| Compound | Space group | System | Theory | Computed band gap Eg [eV] | experiment |
|---|---|---|---|---|---|
| Ag2ZnSiO4 | I-4 | - | HSEsol | 1.96 | - |
| NaK2AlF6 | Fm-3m, cubic | - | r²SCAN0 | 10.97 | - |
| MgCdPd3Si | R3m, rhombohedral | uniaxial strain ∥ [1-100]: +1.6% | r²SCAN+rVV10 | 0.00 | - |
| 1T-HfS2 | P-3m1, trigonal | - | N12-SX | 1.92 | band gap = 1.96 eV (indirect) |